Q: What does hybrid DFT (HSE06) give for B6As5Sb [Pm]?
A: The absorption edge at α = 10 μm⁻¹ is 3.763 eV, the spectral reflectance at 589 nm is 27.14 %, the refractive index at 589 nm is 3.175, the imaginary refractive index (589 nm) is 0.002, the refractive index at 193 nm is 3.587 and the imaginary refractive index (193 nm) is 3.653.